Simulation summary

| Compound | Space group | System | Functional | Remark | Result |
|---|---|---|---|---|---|
| amorphous InGaZnO4 surface bearing 6.9 OH groups per nm² | - | reaction HfCl4 → HfCl3* + Cl* at a full inhibitor layer of (dimethylamino)trimethylsilane (bound by SiMe3(NMe2) + H* → SiC3H9* + C2H7N; 3.4 per nm²), supercell area of 1.16 nm² | rev-vdW-DF2//r²SCAN+rVV10 | not checked against measurements; one patch of a glass that a learned potential made; the slab has a lower form | energy of the adsorbed products relative to the separated reactants 0.88 eV |
| strained Si(001)-2x1:H (+1.5% in-plane, negative for compression) | - | reaction H* + H* → H2(g) (recombinative desorption) with one atom from each of two neighbouring top atoms that aren't dimerised (SiH-H and SiH-H), surface supercell of 2.44 nm² | RPBE//r²SCAN+rVV10 | not checked against measurements | reaction energy including product desorption -0.05 eV; ΔE_r to the adsorbed product state, prior to desorption -0.05 eV; energy needed to release the adsorbed product into the gas phase 0.01 eV |
| gaseous Ru(allyl)2(CO)2 | - | name: bis(allyl)dicarbonylruthenium | ωB97X-D3(BJ) | - | zero-point energy E_ZP 4.413 eV |
| wurtzite AlN | P63mc | interstitial H, charge 0, spin 1/2, about C3v symmetry, nucleus: N with 4 Al at 1.88 to 1.92 Å and 1 H at 2.11 Å, 2.11 Å from the atom with the most spin, mean of 3 alike | PBEsol on HSE06 geometries | this charge is never the stable one | ¹⁴N isotropic hyperfine coupling constant 9.57 MHz; dipolar hyperfine coupling T of ¹⁴N (A∥ = A_iso + 2T) 3.39 MHz; quadrupolar coupling constant C_Q for nitrogen-14 0.21 MHz; net spin within the atom's Voronoi cell 0.063 electrons |
| SiO2(101) surface (α-cristobalite) bearing 4.9 OH/nm² as single silanols | - | reaction Ge-O-H* + Hf(NMe2)4 → Ge-O-Hf(NMe2)3* + HNMe2 (next cycle's ligand exchange; following O-H* + GeCl4 → O-GeCl3* + HCl and then O-GeCl3* + H2O → O-GeCl2(OH)* + HCl and then O-GeCl2(OH)* + H2O → O-GeCl(OH)2* + HCl and then O-GeCl(OH)2* + H2O → O-Ge(OH)3* + HCl; the grafted Ge is bonded to one O of the surface), surface supercell of 1.63 nm² | HSE06-D3(BJ)//r²SCAN+rVV10 | r2SCAN+rVV10 missed its lab check on barriers; a barrierless path may exist; a lower path may exist | forward reaction barrier from the adsorbed state 0.31 eV; relative energy of the transition state (zero = separated reactants) -1.11 eV; reverse activation barrier measured from the adsorbed final state 0.07 eV |
| reaction TiCl(OH)3(g) + e⁻ → TiCl(OH)2⁻(g) + OH(g) | - | - | PBE0-D3(BJ)//ωB97X-D3(BJ) | not checked against measurements; a ground state's spin is unsure | minimum energy thermochemically required for the reaction at 0 K 3.67 eV |
| gas-phase reaction MoI4 + H2 → MoHI3 + HI | - | - | transition-state theory on ωB97M-V//PBE0-D3(BJ) | not checked against measurements; oxidative addition wasn't searched | log10 of the rate per molecule in s⁻¹ at a co-reactant partial pressure of 100 Pa and 200 °C -8.1; log10 of the rate per molecule in s⁻¹ at a co-reactant partial pressure of 100 Pa and 300 °C -5.8; log10 of the rate per molecule in s⁻¹ at a co-reactant partial pressure of 100 Pa and 400 °C -4.2 |
| CH2CHCO* + O* → CHCHCO* + OH* step on the (0001) surface of Ru | - | - | rev-vdW-DF2 | this method missed its lab check | activation energy relative to the separately adsorbed reactants 1.48 eV |